- amorphous In-Ga oxide (In:Ga = 1:5), O atom (bonded to 1 In and 2 Ga; 2.56 Å from the defect) at an O vacancy (charge 0; the missing O was bonded to 1 In and 2 Ga; nearest metals Ga at 1.3 Å, Ga at 1.4 Å, In at 2.6 Å, Ga at 3.3 Å and In at 3.7 Å): r2SCAN (remark: not checked against measurements; a learned potential made the glass; with the core hole its sign may differ) O 1s binding energy shift in the initial-state approximation, relative to the O mean in the pristine film 0.00 eV, O 1s BE shift (initial state only, same atom, defective minus pristine) 0.12 eV
- amorphous In2O3, O atom (bonded to 3 In; 3.30 Å from the defect) at an O vacancy with one H 3.3 Å away (charge -1; as H on metal; the missing O was bonded to 3 In; the metals nearest to the vacant site are In at 1.4 Å, In at 1.9 Å, In at 2.3 Å, In at 3.1 Å and In at 3.8 Å): r2SCAN (remark: not checked against measurements; a learned potential made the glass; metals trap two of the electrons, and in HSE06 such forms are almost never as stable as charge +1; without the cell's charged background, about 0.2 eV higher per unit of positive charge; with the core hole its sign may differ) O 1s binding energy shift in the initial-state approximation, relative to the O mean in the pristine film -0.49 eV, O 1s BE shift (initial state only, same atom, defective minus pristine) -0.09 eV
- amorphous In-Zn oxide (In:Zn = 1:2), O atom (bonded to 4 In; 3.67 Å from the defect) at interstitial H (charge -1; as H on metal; nearest metals Zn at 1.8 Å, In at 2.0 Å, In at 2.1 Å, Zn at 2.9 Å and Zn at 2.9 Å): r2SCAN (remark: not checked against measurements; a learned potential made the glass; usually not the lowest form at this charge; includes a lasting rearrangement of the glass; without the cell's charged background, about 0.2 eV higher per unit of positive charge; with the core hole its sign may differ) O 1s binding energy shift in the initial-state approximation, relative to the O mean in the pristine film -0.12 eV, O 1s BE shift (initial state only, same atom, defective minus pristine) -0.03 eV
- amorphous oxide of Ga and Zn in the atomic ratio 5:1, O atom (bonded to 3 Ga; 3.24 Å from the defect) at interstitial H (charge -1; as a hydroxyl; nearest metals Ga at 2.3 Å, Ga at 2.5 Å, Ga at 2.6 Å, Zn at 2.7 Å and Ga at 2.9 Å): r2SCAN (remark: not checked against measurements; a learned potential made the glass; metals trap two of the electrons; without the cell's charged background, about 0.2 eV higher per unit of positive charge; with the core hole its sign may differ) O 1s binding energy shift in the initial-state approximation, relative to the O mean in the pristine film -0.12 eV, O 1s BE shift (initial state only, same atom, defective minus pristine) 0.09 eV
- In-Ga-Zn oxide (amorphous, 2:1:3 metal atomic ratio), O atom (bonded to 2 In and 2 Zn; 2.57 Å from the defect) at interstitial H (charge -1; as H on metal; nearest metals Zn at 1.7 Å, Zn at 1.7 Å, Zn at 2.5 Å, Zn at 2.7 Å and In at 3.0 Å): r2SCAN (remark: not checked against measurements; a learned potential made the glass; usually not the lowest form at this charge; includes a lasting rearrangement of the glass; without the cell's charged background, about 0.2 eV higher per unit of positive charge; with the core hole its sign may differ) O 1s binding energy shift in the initial-state approximation, relative to the O mean in the pristine film -0.07 eV, O 1s BE shift (initial state only, same atom, defective minus pristine) -0.06 eV
- InGaZnO4 (amorphous, quench rate = 270 K/ps), O atom (bonded to 1 In, 1 Ga and 2 Zn; 3.18 Å from the defect) at an O vacancy with one H 4.6 Å away (charge +1; as H on metal; the missing O was bonded to 1 In and 3 Zn; the metals nearest to the vacant site are Zn at 1.9 Å, Zn at 2.3 Å, In at 2.6 Å, Zn at 2.9 Å and Ga at 3.2 Å): r2SCAN (remark: not checked against measurements; a learned potential made the glass; includes a lasting rearrangement of the glass; without the cell's charged background, about 0.2 eV higher per unit of positive charge; with the core hole its sign may differ) O 1s binding energy shift in the initial-state approximation, relative to the O mean in the pristine film 0.19 eV, O 1s BE shift (initial state only, same atom, defective minus pristine) -0.66 eV
- amorphous oxide of Ga and Zn in the atomic ratio 2:1, O atom (bonded to 2 Ga and 1 Zn; 2.56 Å from the defect) at an O vacancy (charge +2; the missing O was bonded to 3 Ga; nearest metals Ga at 2.1 Å, Ga at 2.1 Å, Ga at 2.6 Å, Ga at 2.8 Å and Zn at 2.9 Å): r2SCAN (remark: not checked against measurements; a learned potential made the glass; without the cell's charged background, about 0.2 eV higher per unit of positive charge; with the core hole its sign may differ) O 1s binding energy shift in the initial-state approximation, relative to the O mean in the pristine film -0.06 eV, O 1s BE shift (initial state only, same atom, defective minus pristine) -0.12 eV
- In-Ga-Zn oxide (amorphous, 1:4:1 metal atomic ratio), O atom (bonded to 1 In, 2 Ga and 1 Zn; 2.57 Å from the defect) at an O vacancy (charge 0; the missing O was bonded to 1 In, 2 Ga and 1 Zn; nearest metals Ga at 1.5 Å, Zn at 1.7 Å, Ga at 2.3 Å, In at 2.3 Å and Ga at 3.5 Å): r2SCAN (remark: not checked against measurements; a learned potential made the glass; with the core hole its sign may differ) O 1s binding energy shift in the initial-state approximation, relative to the O mean in the pristine film 0.30 eV, O 1s BE shift (initial state only, same atom, defective minus pristine) 0.24 eV
- In-Ga-Zn oxide (amorphous, 5:1:6 metal atomic ratio), O atom (bonded to 2 In and 1 Ga; 2.47 Å from the defect) at an O vacancy with one H 2.5 Å away (charge -1; as H on metal; the missing O was bonded to 3 In; the metals nearest to the vacant site are In at 1.9 Å, In at 2.2 Å, In at 2.4 Å, In at 2.5 Å and Ga at 3.6 Å): r2SCAN (remark: not checked against measurements; a learned potential made the glass; it may ionize in a larger cell; metals trap two of the electrons, and in HSE06 such forms are almost never as stable as charge +1; includes a lasting rearrangement of the glass; without the cell's charged background, about 0.2 eV higher per unit of positive charge; with the core hole its sign may differ) O 1s binding energy shift in the initial-state approximation, relative to the O mean in the pristine film -0.18 eV, O 1s BE shift (initial state only, same atom, defective minus pristine) 0.08 eV
- amorphous oxide of Ga and Zn in the atomic ratio 1:1, O atom (neighbours Ga at 1.88 Å (which has 4 O), Zn at 1.97 Å (4 O), Ga at 2.00 Å (6 O)), defect-free, quenched sample 7: r2SCAN (remark: not checked against measurements; a learned potential made the glass) O 1s binding energy shift in the initial-state approximation, relative to the O mean in the pristine film -0.01 eV
- In-Ga-Zn oxide (amorphous, 1:1:4 metal atomic ratio), O atom (bonded to 1 Ga and 3 Zn; 2.96 Å from the defect) at an O vacancy with one H 4.2 Å away (charge -1; as H on metal; the missing O was bonded to 1 In and 3 Zn; the metals nearest to the vacant site are Ga at 1.5 Å, In at 1.8 Å, Zn at 2.5 Å, Zn at 2.6 Å and Zn at 3.3 Å): r2SCAN (remark: not checked against measurements; a learned potential made the glass; metals trap two of the electrons, and in HSE06 such forms are almost never as stable as charge +1; without the cell's charged background, about 0.2 eV higher per unit of positive charge; with the core hole its sign may differ) O 1s binding energy shift in the initial-state approximation, relative to the O mean in the pristine film 0.13 eV, O 1s BE shift (initial state only, same atom, defective minus pristine) -0.07 eV
- amorphous oxide of Ga and Zn in the atomic ratio 1:5, O atom (bonded to 4 Zn; to 5 Zn without the defect; 3.18 Å from the defect) at an O vacancy holding one H (charge +1; as H on metal; the missing O was bonded to 1 Ga and 2 Zn; nearest metals Zn at 1.7 Å, Zn at 1.9 Å, Ga at 2.4 Å, Zn at 2.8 Å and Zn at 2.8 Å): r2SCAN (remark: not checked against measurements; a learned potential made the glass; without the cell's charged background, about 0.2 eV higher per unit of positive charge; with the core hole its sign may differ) O 1s binding energy shift in the initial-state approximation, relative to the O mean in the pristine film -0.39 eV, O 1s BE shift (initial state only, same atom, defective minus pristine) 0.10 eV
- amorphous-phase Ga2O3, O atom (bonded to 2 Ga; 3.78 Å from the defect) at an O vacancy (charge 0; the missing O was bonded to 3 Ga; nearest metals Ga at 1.4 Å, Ga at 1.7 Å, Ga at 2.5 Å, Ga at 3.3 Å and Ga at 3.4 Å): r2SCAN (remark: not checked against measurements; a learned potential made the glass; with the core hole its sign may differ) O 1s binding energy shift in the initial-state approximation, relative to the O mean in the pristine film 0.31 eV, O 1s BE shift (initial state only, same atom, defective minus pristine) 0.05 eV
- amorphous oxide of In and Ga in the atomic ratio 1:2, O atom (bonded to 1 In and 2 Ga; 2.97 Å from the defect) at an O vacancy holding two H (charge 0; as two H on metals; the missing O was bonded to 3 Ga; nearest metals Ga at 1.9 Å, Ga at 2.3 Å, Ga at 2.7 Å, Ga at 3.0 Å and Ga at 3.3 Å): r2SCAN (remark: not checked against measurements; a learned potential made the glass; includes a lasting rearrangement of the glass; with the core hole its sign may differ) O 1s binding energy shift in the initial-state approximation, relative to the O mean in the pristine film -0.13 eV, O 1s BE shift (initial state only, same atom, defective minus pristine) -0.50 eV
- In-Ga-Zn oxide (amorphous, 4:1:1 metal atomic ratio), O atom (bonded to 1 In, 1 Ga and 1 Zn; 3.51 Å from the defect) at an O vacancy (charge +2; the missing O was bonded to 2 In and 1 Ga; nearest metals In at 2.5 Å, Ga at 2.6 Å, In at 2.6 Å, In at 3.2 Å and In at 3.5 Å): r2SCAN (remark: not checked against measurements; a learned potential made the glass; without the cell's charged background, about 0.2 eV higher per unit of positive charge; with the core hole its sign may differ) O 1s binding energy shift in the initial-state approximation, relative to the O mean in the pristine film 0.03 eV, O 1s BE shift (initial state only, same atom, defective minus pristine) 0.38 eV
- In-Ga-Zn oxide (amorphous, 3:2:1 metal atomic ratio), O atom (bonded to 1 In, 1 Ga and 1 Zn; 3.78 Å from the defect) at interstitial H (charge -1; as H on metal; nearest metals In at 1.8 Å, Ga at 2.5 Å, Zn at 2.7 Å, In at 3.0 Å and Ga at 3.1 Å): r2SCAN (remark: not checked against measurements; a learned potential made the glass; usually not the lowest form at this charge; without the cell's charged background, about 0.2 eV higher per unit of positive charge; with the core hole its sign may differ) O 1s binding energy shift in the initial-state approximation, relative to the O mean in the pristine film -0.27 eV, O 1s BE shift (initial state only, same atom, defective minus pristine) 0.05 eV
- amorphous In-Ga oxide (In:Ga = 3:1), O atom (bonded to 4 In; 2.45 Å from the defect) at interstitial H (charge -1; as H on metal; nearest metals In at 1.8 Å, In at 2.1 Å, In at 2.3 Å, In at 2.8 Å and In at 3.5 Å): r2SCAN (remark: not checked against measurements; a learned potential made the glass; usually not the lowest form at this charge; without the cell's charged background, about 0.2 eV higher per unit of positive charge; with the core hole its sign may differ) O 1s binding energy shift in the initial-state approximation, relative to the O mean in the pristine film -0.33 eV, O 1s BE shift (initial state only, same atom, defective minus pristine) -0.46 eV
- amorphous oxide of In and Ga in the atomic ratio 1:1, O atom (bonded to 1 In and 2 Ga; 3.11 Å from the defect) at an O vacancy (charge +2; the missing O was bonded to 1 In and 2 Ga; nearest metals Ga at 2.2 Å, Ga at 2.3 Å, In at 2.5 Å, Ga at 2.8 Å and Ga at 3.6 Å): r2SCAN (remark: not checked against measurements; a learned potential made the glass; without the cell's charged background, about 0.2 eV higher per unit of positive charge; with the core hole its sign may differ) O 1s binding energy shift in the initial-state approximation, relative to the O mean in the pristine film 0.71 eV, O 1s BE shift (initial state only, same atom, defective minus pristine) 0.26 eV
- In-Ga-Zn oxide (amorphous, 2:3:1 metal atomic ratio), O atom (bonded to 2 Ga and 1 Zn; 2.62 Å from the defect) at an O vacancy (charge 0; the missing O was bonded to 1 In and 2 Ga; nearest metals In at 1.6 Å, Ga at 1.8 Å, Ga at 2.1 Å, In at 2.9 Å and In at 3.6 Å): r2SCAN (remark: not checked against measurements; a learned potential made the glass; with the core hole its sign may differ) O 1s binding energy shift in the initial-state approximation, relative to the O mean in the pristine film 0.06 eV, O 1s BE shift (initial state only, same atom, defective minus pristine) 0.15 eV
- In-Ga-Zn oxide (amorphous, 10:1:1 metal atomic ratio), O atom (bonded to 3 In; to 4 In without the defect; 1.89 Å from the defect) at interstitial H (charge +1; as a hydroxyl; nearest metals In at 2.8 Å, In at 2.9 Å, In at 2.9 Å, In at 3.0 Å and In at 3.0 Å): r2SCAN (remark: not checked against measurements; a learned potential made the glass; includes a lasting rearrangement of the glass; without the cell's charged background, about 0.2 eV higher per unit of positive charge; with the core hole its sign may differ) O 1s binding energy shift in the initial-state approximation, relative to the O mean in the pristine film -0.18 eV, O 1s BE shift (initial state only, same atom, defective minus pristine) -0.48 eV
- In-Ga-Zn oxide (amorphous, 3:1:1 metal atomic ratio), O atom (bonded to 1 In and 2 Zn; 3.64 Å from the defect) at interstitial H (charge -1; as a hydroxyl; nearest metals Zn at 2.4 Å, In at 2.6 Å, Ga at 2.6 Å, In at 2.7 Å and In at 2.9 Å): r2SCAN (remark: not checked against measurements; a learned potential made the glass; metals trap two of the electrons, and in HSE06 such forms are almost never as stable as charge +1; includes a lasting rearrangement of the glass; without the cell's charged background, about 0.2 eV higher per unit of positive charge; with the core hole its sign may differ) O 1s binding energy shift in the initial-state approximation, relative to the O mean in the pristine film -0.18 eV, O 1s BE shift (initial state only, same atom, defective minus pristine) 0.14 eV
- amorphous oxide of Ga and Zn in the atomic ratio 1:2, O atom (bonded to 3 Ga; 2.34 Å from the defect) at an O vacancy holding two H (charge +2; as one H on metal and a hydroxyl; the missing O was bonded to 2 Ga and 1 Zn; nearest metals Ga at 1.9 Å, Ga at 1.9 Å, Ga at 2.9 Å, Zn at 3.0 Å and Zn at 3.3 Å): r2SCAN (remark: not checked against measurements; a learned potential made the glass; without the cell's charged background, about 0.2 eV higher per unit of positive charge; with the core hole its sign may differ) O 1s binding energy shift in the initial-state approximation, relative to the O mean in the pristine film 0.98 eV, O 1s BE shift (initial state only, same atom, defective minus pristine) 0.81 eV
- amorphous oxide of In and Ga in the atomic ratio 2:1, O atom (bonded to 1 In and 3 Ga; to 1 In and 2 Ga without the defect; 3.89 Å from the defect) at interstitial H (charge -1; as a hydroxyl; nearest metals In at 2.4 Å, In at 2.5 Å, In at 2.5 Å, In at 2.9 Å and Ga at 3.2 Å): r2SCAN (remark: not checked against measurements; a learned potential made the glass; it may ionize in a larger cell; metals trap two of the electrons, and in HSE06 such forms are almost never as stable as charge +1; includes a lasting rearrangement of the glass; without the cell's charged background, about 0.2 eV higher per unit of positive charge; with the core hole its sign may differ) O 1s binding energy shift in the initial-state approximation, relative to the O mean in the pristine film 0.42 eV, O 1s BE shift (initial state only, same atom, defective minus pristine) 0.15 eV
- In-Ga-Zn oxide (amorphous, 1:1:2 metal atomic ratio), O atom (bonded to 2 Ga and 1 Zn; 2.85 Å from the defect) at an O vacancy holding one H (charge -1; as H on metal; the missing O was bonded to 2 Ga and 1 Zn; nearest metals Ga at 1.5 Å, Ga at 1.7 Å, Zn at 2.1 Å, Zn at 3.2 Å and Zn at 3.4 Å): r2SCAN (remark: not checked against measurements; a learned potential made the glass; metals trap two of the electrons, and in HSE06 such forms are almost never as stable as charge +1; without the cell's charged background, about 0.2 eV higher per unit of positive charge; with the core hole its sign may differ) O 1s binding energy shift in the initial-state approximation, relative to the O mean in the pristine film 0.22 eV, O 1s BE shift (initial state only, same atom, defective minus pristine) -0.10 eV
- In-Ga-Zn oxide (amorphous, 1:3:6 metal atomic ratio), O atom (bonded to 3 Ga; 3.98 Å from the defect) at an O vacancy holding two H (charge +2; as one H on metal and a hydroxyl; the missing O was bonded to 4 Zn; nearest metals Zn at 1.8 Å, Zn at 2.1 Å, Zn at 2.7 Å, Zn at 2.9 Å and Ga at 3.5 Å): r2SCAN (remark: not checked against measurements; a learned potential made the glass; without the cell's charged background, about 0.2 eV higher per unit of positive charge; with the core hole its sign may differ) O 1s binding energy shift in the initial-state approximation, relative to the O mean in the pristine film 0.74 eV, O 1s BE shift (initial state only, same atom, defective minus pristine) 0.36 eV
- In-Ga-Zn oxide (amorphous, 2:1:2 metal atomic ratio), O atom (bonded to 3 In and 1 Ga; 3.45 Å from the defect) at interstitial H (charge +1; as a hydroxyl; nearest metals In at 2.5 Å, In at 2.5 Å, In at 2.7 Å, Zn at 3.0 Å and In at 3.3 Å): r2SCAN (remark: not checked against measurements; a learned potential made the glass; without the cell's charged background, about 0.2 eV higher per unit of positive charge; with the core hole its sign may differ) O 1s binding energy shift in the initial-state approximation, relative to the O mean in the pristine film 0.12 eV, O 1s BE shift (initial state only, same atom, defective minus pristine) 0.33 eV
- In-Ga-Zn oxide (amorphous, 1:2:1 metal atomic ratio), O atom (of a hydroxyl; neighbours Ga at 1.88 Å (which has 5 O), Ga at 1.98 Å (5 O); H at 0.969 Å; 0.97 Å from the defect) at interstitial H (charge -1; as a hydroxyl; nearest metals Ga at 2.3 Å, Ga at 2.3 Å, Zn at 2.8 Å, Zn at 3.0 Å and In at 3.0 Å): r2SCAN (remark: not checked against measurements; a learned potential made the glass; metals trap two of the electrons, and in HSE06 such forms are almost never as stable as charge +1; includes a lasting rearrangement of the glass; without the cell's charged background, about 0.2 eV higher per unit of positive charge; with the core hole its sign may differ) O 1s binding energy shift in the initial-state approximation, relative to the O mean in the pristine film -0.16 eV, O 1s BE shift (initial state only, same atom, defective minus pristine) 0.24 eV
- In-Ga-Zn oxide (amorphous, 3:1:2 metal atomic ratio), O atom (bonded to 1 In, 1 Ga and 2 Zn; 2.60 Å from the defect) at interstitial H (charge +1; as a hydroxyl; nearest metals In at 2.4 Å, In at 2.4 Å, Ga at 2.4 Å, Zn at 2.6 Å and Zn at 3.2 Å): r2SCAN (remark: not checked against measurements; a learned potential made the glass; without the cell's charged background, about 0.2 eV higher per unit of positive charge; with the core hole its sign may differ) O 1s binding energy shift in the initial-state approximation, relative to the O mean in the pristine film 0.18 eV, O 1s BE shift (initial state only, same atom, defective minus pristine) 0.07 eV
- In-Ga-Zn oxide (amorphous, 1:3:2 metal atomic ratio), O atom (bonded to 2 Ga and 1 Zn; 3.99 Å from the defect) at an O vacancy with one H 3.6 Å away (charge -1; as H on metal; the missing O was bonded to 1 Ga and 3 Zn; the metals nearest to the vacant site are Zn at 1.2 Å, Ga at 1.6 Å, Zn at 2.4 Å, Ga at 3.0 Å and Ga at 3.5 Å): r2SCAN (remark: not checked against measurements; a learned potential made the glass; metals trap two of the electrons, and in HSE06 such forms are almost never as stable as charge +1; without the cell's charged background, about 0.2 eV higher per unit of positive charge; with the core hole its sign may differ) O 1s binding energy shift in the initial-state approximation, relative to the O mean in the pristine film -0.17 eV, O 1s BE shift (initial state only, same atom, defective minus pristine) -0.03 eV
- amorphous In-Zn oxide (In:Zn = 1:1), O atom (bonded to 3 In and 1 Zn; 3.65 Å from the defect) at interstitial H (charge -1; as a hydroxyl; nearest metals In at 2.5 Å, In at 2.7 Å, In at 2.8 Å, In at 2.8 Å and In at 3.1 Å): r2SCAN (remark: not checked against measurements; a learned potential made the glass; it may ionize in a larger cell; metals trap two of the electrons, and in HSE06 such forms are almost never as stable as charge +1; without the cell's charged background, about 0.2 eV higher per unit of positive charge; with the core hole its sign may differ) O 1s binding energy shift in the initial-state approximation, relative to the O mean in the pristine film 0.03 eV, O 1s BE shift (initial state only, same atom, defective minus pristine) -0.03 eV
- amorphous oxide of In and Zn in the atomic ratio 5:1, O atom (bonded to 4 In; 3.06 Å from the defect) at an O vacancy (charge +2; the missing O was bonded to 3 In; nearest metals In at 2.3 Å, In at 2.4 Å, In at 2.4 Å, In at 3.2 Å and In at 3.5 Å): r2SCAN (remark: not checked against measurements; a learned potential made the glass; without the cell's charged background, about 0.2 eV higher per unit of positive charge; with the core hole its sign may differ) O 1s binding energy shift in the initial-state approximation, relative to the O mean in the pristine film 0.25 eV, O 1s BE shift (initial state only, same atom, defective minus pristine) 0.18 eV
- amorphous oxide of In and Zn in the atomic ratio 1:3, O atom (bonded to 2 In and 2 Zn; 2.65 Å from the defect) at an O vacancy with one H 2.1 Å away (charge -1; as H on metal; the missing O was bonded to 2 In and 2 Zn; the metals nearest to the vacant site are Zn at 1.7 Å, In at 2.0 Å, Zn at 2.3 Å, In at 2.6 Å and Zn at 2.6 Å): r2SCAN (remark: not checked against measurements; a learned potential made the glass; it may ionize in a larger cell; metals trap two of the electrons, and in HSE06 such forms are almost never as stable as charge +1; without the cell's charged background, about 0.2 eV higher per unit of positive charge; with the core hole its sign may differ) O 1s binding energy shift in the initial-state approximation, relative to the O mean in the pristine film -0.11 eV, O 1s BE shift (initial state only, same atom, defective minus pristine) -0.19 eV